First-principles data

- AsIn2P(100) surface (space group Pca2_1, no. 29), 10.9 Å thick film: r²SCAN+rVV10 valence band maximum below the vacuum level 5.16 eV
- H6HfK2(10-10) surface (space group P-62m, no. 189), 21.7 Å thick film: revTPSS valence band maximum below the vacuum level 4.16 eV
- Ca5S6Sr(010) surface (space group C2/m, no. 12), 6.0 Å thick film: DFT-HSE06 valence band maximum below the vacuum level 4.61 eV
- RbNaCdO2 (space group C2/c), (001) surface, 9.6 Å film: BEEF-vdW valence band maximum below the vacuum level 3.70 eV
- Bi2PoSe2 (space group R3m), sheet, 2 layers: TASK (remark: doubtful) valence band maximum below the vacuum level 6.19 eV
- perovskite GaO3Y(100) surface, 11.1 Å thick film: DFT-HSE06 valence band maximum below the vacuum level 7.22 eV
- AgSSrTe2Y(010) surface (space group Cmcm, no. 63), 14.3 Å thick film: r²SCAN+D3(BJ) valence band maximum below the vacuum level 3.64 eV
- AgInSe3Sn(010) surface (space group Cmcm, no. 63), 13.4 Å thick film: DFT (LDA) valence band maximum below the vacuum level 5.19 eV
- BrIPb(010) surface (space group Pnma, no. 62), 11.2 Å thick film: HSEsol valence band maximum below the vacuum level 7.16 eV
- AlAsGa2Se3(010) surface (space group Cm, no. 8), 5.8 Å thick film: HSE12 (remark: doubtful: the cell's symmetry or starting geometry may have kept it from a lower structure) valence band maximum below the vacuum level 5.77 eV
- As2B4PSb(11-20) surface (space group R3m, no. 160), 6.8 Å thick film: HISS+SOC valence band maximum below the vacuum level 5.79 eV
- PS2SeZn, two-dimensional (2D) nanosheet: DFT-HSE06 valence band maximum below the vacuum level 6.53 eV